DFT results

crystal  case  method  remark  W 4f7/2 core-level binding energy (CLBE, Fermi-level reference, aligned to one measured peak) [eV]  XPS chemical shift of W 4f7/2 from the substrate component [eV]
bare (110)-oriented tungsten surface  surface W atom (bonded to 10 W, and to C and Ru of the adsorbate; 0.1 Å above the adsorbate-free surface's top heavy atom) beside intact adsorbed RuCp2, coverage 0.88 per nm²  PBEsol ΔSCF on r2SCAN+rVV10 geometries  its lab check passed, but had no case like this; partly dissociated, with a bond stretched by over 18%  31.33  -0.06